Computed values

Q: What does r2SCAN+rVV10//rev-vdW-DF2 give for the reaction Ru(acac)2(CO)2* → Ru(CH3C(O)CHC(CH2)O)(acac)(CO)2* + H* on Ru(10-15) (acac: acetylacetonate) (remark: the same calculation in rev-vdW-DF2 missed its lab check)?
A: The activation barrier from the adsorbed reactant is 0.26 eV and the energy of the transition state relative to the gas-phase reactant is -3.93 eV.

Task: estimate the r2SCAN+rVV10//rev-vdW-DF2 result for the elementary step Mo(CH₂CHCH₂)(CO)* + * → Mo(CO)* + CH₂CHCH₂* on Mo(321) (remark: the same calculation in rev-vdW-DF2 missed its lab check).
Answer: activation barrier from the adsorbed reactant 0.59 eV